formula  space group  case  functional  Cv-weighted anharmonic phonon linewidth as % of frequency
BiTa₇O₁₉  #188  at 300 K  r2SCAN  5.6
Zn₃(AsO₄)₂·4H₂O  #2  at 300 K  r2SCAN  3.6
herbertsmithite (Cu₃Zn(OH)₆Cl₂)  -  at 300 K  r2SCAN  2.2
collinsite (Ca₂Mg(PO₄)₂·2H₂O)  -  at 600 K  r2SCAN  5.5
Cu2(PO4)F  C2/c  at 300 K  r2SCAN  5.1
strontianite (strontium carbonate)  #62  at 300 K  r2SCAN  1.8
K₃Ho(PO₄)₂  #11  at 600 K  r2SCAN  5.4
BaPtH₄  #71  at 300 K  r2SCAN  3.0